{"compound": "gaseous HNC⁺", "system": "doublet, cation of: hydrogen isocyanide", "method": "ωB97X-D3(BJ)", "N–C interatomic distance [Å]": 1.131, "N–H interatomic distance [Å]": 1.021, "angle subtended at N by C and H [deg]": 180}